| Formula | Case | Method | Remark | Free-surface segregation energy from a substitutional site in bulk Al (negative if bound) (solute at its most stable site on either fracture surface) [eV] |
|---|---|---|---|---|
| Ni at the Σ3 (112)[1-10] symmetric tilt grain boundary in fcc Al | one solute atom per 0.78 nm² | r2SCAN meta-GGA | not checked against measurements; may depend on the cell's size | -0.03 |